DFT results

r2SCAN gives La2Ni4PdAs3 in P-4m2 a volume-specific absorption cross-section σ_abs/V of a small sphere in H₂O (400–700 nm) of 18 μm²/μm³ and a volume-specific absorption cross-section σ_abs/V of a small sphere in H₂O (700–1350 nm) of 5.8 μm²/μm³.

r2SCAN with spin–orbit coupling gives Rb2BaP2O7 in R32 a valence-band spin-splitting energy of 0.00 meV and a spin-splitting energy ΔE (CB) of 0.00 meV.

r2SCAN+U+rVV10 shifted to the HSE06 gap predicts that Cd3CoCl8 in R-3m has a RI at 589 nm (polarization ⊥ c) of 1.89 and a c-axis refractive index at 589 nm of 1.83.

r2SCAN+rVV10 predicts that C6H6F4N4O8 in P2_1/c has a density of states effective mass for electrons of 30 m_e, a N_C (300 K) of 4.1e+21 cm^-3, an energy separation between the two lowest conduction bands of 0.00 eV, a hole eff. mass of 21 m_e, a hole density-of-states effective mass of 23 m_e and an effective density of states in the valence band at 300 K of 2.7e+21 cm^-3.

r2SCAN+U gives KFeBP2O8(OH) in P2_1/c a largest sphere-integrated spin magnetisation of 4.05 μB, a mean spin splitting ⟨ΔE_s⟩ of the filled bands (topmost 1 eV) of 0.013 eV, a splitting between spin-up and spin-down bands averaged over the bottom 1 eV of empty states of 0.001 eV and an energy of the lowest competing magnetic order relative to the lowest altermagnetic order of 0.3 meV per magnetic atom.

r2SCAN+rVV10 predicts that Ba(OH)Br·2H2O in P4/nmm has a mean atoms-in-molecules (AIM) charge on Ba of 1.62 e, a mean atoms-in-molecules (AIM) charge on O of -1.31 e, a mean atoms-in-molecules (AIM) charge on H of 0.62 e and a mean atoms-in-molecules (AIM) charge on Br of -0.78 e.

r2SCAN gives Hf6MnFe5 in Immm a d_NN(Hf–Fe) of 2.70 Å and a d_NN(Hf–Mn) of 2.70 Å.

r2SCAN+rVV10 gives BaSrZnP2 in Cmc2_1 a hole effective mass along a of 0.25 m_e, a m_h* along b of 0.78 m_e and a hole effective mass along [001] of 1.2 m_e.

r2SCAN predicts that SrPbHgO2Cl2 in Cm has a CBM effective mass of 0.80 m_e.

HSE06 predicts that K2Nd2IrO7 in R-3c (remark: 4f levels left out) has a theoretical smallest direct band-gap energy E_g,dir of 2.07 eV.

r2SCAN+U gives K2MnCl4F2 in C2/m a cell volume per atom of 22.8 Å³ per atom.

r2SCAN predicts that KBaYB6O12 in R3 has a density of states effective mass for electrons of 0.58 m_e, a N_C (300 K) of 1.1e+19 cm^-3, an energy separation between the two lowest conduction bands of 0.96 eV, a hole eff. mass of 9.5 m_e, a hole density-of-states effective mass of 16 m_e and an effective density of states in the valence band at 300 K of 1.6e+21 cm^-3.